Computed values

Compound	System	Functional	Remark	log₁₀ of the uptake-rate ratio of TiN(100) to Si$_{3}$N$_{4}$ at 250 °C	log₁₀ of the uptake-rate ratio of TiN(100) to Si$_{3}$N$_{4}$ at 400 °C	log₁₀ of the uptake-rate ratio of TiN(100) to Si$_{3}$N$_{4}$ at 550 °C
clean TiN(100) vs. amorphous Si$_{3}$N$_{4}$ (4.3 NH$_{2}$/nm², 4.3 NH/nm²)	initial uptake of MoF6 after the inhibitor butanethiol (100 Pa; a full layer wherever it stays), p$_{precursor}$ = 10 Pa	transition-state theory on r2SCAN+rVV10 (no better than guessing on published processes)	this method missed its lab check on sticking probabilities; first steps on ideal surfaces, not a film's selectivity; one patch of a glass that a learned potential made; the slab has a lower form; this approach missed its lab check on selectivity; uptake on TiN(100) is rough	-11.4	-8.7	-6.8